DFT results

PW91 gives a Sb-on-Ni substitution in NiO (#166) (1 of 14 replaced) (remark: doubtful: the moment doesn't fit the electron count, so bands are partly filled on this k-mesh) a M<sub>tot</sub> per cell of 1.49 μB and a maximum atom-resolved spin moment of 1.327 μB. HSE06@PBE gives the (110) surface plane of AlAs (6.1 Å thick) a calculated lowest direct band-gap energy E<sub>dir</sub> of 1.242 eV. Experiment gives bulk AlAs (F-43m) a smallest direct gap of 3.1 eV (300 K, at Gamma).